Simulation summary

α-cristobalite SiO<sub>2</sub>(101) at a coverage of 4.9 NH<sub>2</sub> nm⁻², band of the symmetric N-H stretch of weakly hydrogen-bonded NH2 bonded to Si (the higher in wavenumber of 2 such; 3 modes per cell) at the reacting site before the step N-H* + HfCl4 → N-HfCl3* + HCl, 1.6 nm² cell by PBEsol (remark: not checked against measurements; one of several forms of this termination; rough, from few k-points) -> infrared intensity (per cell, summed over both in-plane directions) 1100 km/mol